{"compound": "CH2C(O)CHC(CH2)O(a) → CH2C(O)CHC(CH)O(a) + H(a) on the Ru(10-11) facet", "method": "rev-vdW-DF2", "C-H distance in the transition state (breaking bond) [Å]": 1.60, "magnitude of the transition state's imaginary frequency (rigid slab) [cm-1]": 891, "net Bader charge on the adsorbate in the transition state [e]": -1.40, "zero-point correction to the forward barrier [eV]": -0.18}